First-principles data

NaCl-type cadmium selenide / DFT-LDA (remark: doubtful: it includes the strain energy of another functional's geometry) / total energy with respect to the NiAs structure type -34.56 meV atom⁻¹
HfPo (F-43m) / RPA@r2SCAN / total energy with respect to the NiAs structure type 881.0 meV atom⁻¹
NbS (Fm-3m) / LDA (VWN) (remark: doubtful: it includes the strain energy of another functional's geometry) / total energy with respect to the NiAs structure type 481.4 meV atom⁻¹
scandium phosphide (ScP) (P-6m2) / hybrid DFT (HSE06) (remark: doubtful: it includes the strain energy of another functional's geometry) / total energy with respect to the NiAs structure type 239.4 meV atom⁻¹